Computed values

LAK predicts that ordered MoS<sub>0.5</sub>Te<sub>1.5</sub> (P-6m2) (12% unlike-species pairs, P3m1 ordering) (remark: doubtful: it includes the strain energy of another functional's geometry) has an energy relative to the P3m1 ordering with 22% unlike pairs of 10.79 meV atom⁻¹.